Fe3Co3O8 in R-3m
functional: PBE+U
E_f: -1.55 eV/atom